Calculated properties

With RPBE//rev-vdW-DF2, we obtain for the reaction cod* → cyclo[CCH2CH2CHCHCH2CH2CH]* + H* on Rh(211) (cod: 1,5-cyclooctadiene) a transition-state energy relative to the adsorbed reactant of 0.67 eV and an E_TS − E(gas-phase reactant) of -0.28 eV.